Computed values

Compound & Symmetry & Case & Method & Remark & Result \\
\hline
wurtzite GaN & P63mc & Mn on Ga's site next to Sn on Ga's site, charge +1, spin 2, about C1 symmetry, nucleus: Ga with 4 N at 1.94 to 1.95 Å, 3.18 Å from the atom with the most spin & r2SCAN on HSE06 geometries & the sign means little, as η is near 1 & ⁶⁹Ga quadrupolar coupling constant C$_{Q}$ -4.31 MHz \\
β-gallium oxide & - & substitutional iron impurity at the gallium site next to a substitutional carbon impurity at the oxygen site (Fe$_\text{Ga}$–C$_\text{O}$), charge +1, spin 2, on the Ga site with 6 O at a mean 2.00 Å and the O site with 3 Ga at a mean 1.87 Å, about Cs symmetry, nucleus: Ga with 6 O at 1.93 to 2.08 Å, 3.08 Å from the atom with the most spin, mean of 2 alike & PBEsol on HSE06 geometries & may be spin-contaminated & ⁶⁹Ga quadrupolar coupling constant C$_{Q}$ 11.2 MHz; site spin magnetisation (Voronoi-cell integration) 0.006 electrons \\